Computed values

one F atom on free-standing graphene with a divacancy whose 4 rim atoms are replaced by N, where it lands; HSE06-D3(BJ) on r2SCAN+rVV10 geometries (remark: the spin state depends on the k-mesh); total magnetic moment: 1 Bohr magnetons
RuTi (space group Pm-3m), Ge on Ru's site, rich limits set by the pure elements or spontaneous vacancies, ignoring other compounds; PBEsol on r2SCAN geometries (remark: not checked against measurements); defect formation energy of dissolved Ge, Ru-rich chemical potentials, bulk Ge reference: 0.96 eV; defect formation energy of dissolved Ge, Ti-rich chemical potentials, bulk Ge reference: -0.55 eV
sapphire (Al2O3), osmium at the aluminum position (OsAl), charge +1, spin 1, about C1 symmetry, nucleus: O with 3 Al at 1.90 to 2.07 Å and 1 Os at 1.98 Å, 1.98 Å from the atom with the most spin; r2SCAN on HSE06 geometries (remark: not fully relaxed); ∫(ρ↑ − ρ↓) dV over the atom's Voronoi cell: 0.094 electrons
gaseous OPh, name: phenoxyl radical; binary-encounter-Bethe (BEB) theory on G0W0 levels//ωB97X-D3(BJ) (remark: not checked against measurements); total electron-impact ionization cross section Q_ion(70 eV): 14.6 Å²; total electron-impact ionization cross section Q_ion(100 eV): 14.4 Å²; total electron-impact ionization cross section Q_ion(200 eV): 11.6 Å²; total electron-impact ionization cross section Q_ion(500 eV): 6.91 Å²; total electron-impact ionization cross section Q_ion(1000 eV): 4.21 Å²